Calculated properties

An O atom (neighbours Ga at 1.97 Å (which has 4 O), Zn at 2.00 Å (5 O), Ga at 2.04 Å (5 O), In at 2.16 Å (6 O); H at 2.25 Å; 2.25 Å from the defect) at interstitial H (charge -1; as H on metal; nearest metals Ga at 1.6 Å, Ga at 1.8 Å, Zn at 2.8 Å, Ga at 3.1 Å and In at 3.2 Å) in amorphous multicomponent oxide with In, Ga and Zn cations in a mole ratio of 1:4:1 was studied in LAK on r²SCAN geometries (remark: such values missed their lab check; a learned potential made the glass; usually not the lowest form at this charge), where its C_Q(¹⁷O) equals 2.98 MHz and its asymmetry parameter of the nuclear quadrupole interaction equals 0.35.